Computed values

* monoclinic Ta2NbCN2 (Pm): MS-PBEl formation energy per atom -0.78 eV/atom